First-principles data

SiC (silicon carbide) (space group F$\bar{4}$3m), Si-site N at the 30° C-core Shockley partial, Burgers vector 1/6⟨112⟩, line along ⟨110⟩, glide plane (111), core structure: glide set, with its core atoms paired along the line, one defect per 12.3 Å of line by HSE06 on r²SCAN geometries (remark: the same calculation in r2SCAN missed its lab check in Si) => binding energy to the dislocation (positive = attractive) for a mid-gap Fermi level, charge state 0 at the core and +1 in the bulk 1.10 eV, binding energy to the dislocation in charge state +1 (positive = attractive) 0.83 eV, binding energy to the dislocation in charge state 0 (positive = attractive) 1.84 eV